Calculated properties

Task: estimate the HISS+SOC result for the (1 1 0) surface plane of Cu2PdPt (Fm-3m, No. 225) (4.2 Å film).
Answer: theoretical band gap 0.0 eV

Q: What does HSE give for Mg3TaPd4 (P4/mmm)?
A: The density of electronic states g(E) within roughly 0.2 eV on either side of the Fermi level is 0.376 states/eV per atom.